TiSnS₄ (space group P3̄m1) by GW (G₀W₀@PBE) -> computed VBM–CBM gap 1.1 eV
LiAgCuSe₂ (space group C2/m) by DFT-LDA -> computed VBM–CBM gap 0.0 eV
ordered AlSb₀.₅As₀.₅ (space group P4̄m2) by DFT (PBE) -> computed VBM–CBM gap 0.7 eV
ZrSiC₂ (space group P3m1) by HSE06@PBE -> computed VBM–CBM gap 1.3 eV